Crystal, Space group, System, Functional, Remark, D(E) averaged from about 0.2 eV below to about 0.2 eV above EF [states/eV per atom]
HgSiN2, R-3m, at 2.5 GPa, r2SCAN+rVV10, doubtful, 0.068